Simulation summary

niobium nitride (Nb4N3) (space group I4/mmm), cobalt on the nitrogen site, energetically preferred site among the inequivalent ones / r2SCAN / Bader charge of Co -1.59 e / magnetic moment of Co 0.0 μB / relaxation volume 10.4 Å³ / shortest Co-Nb distance 2.29 Å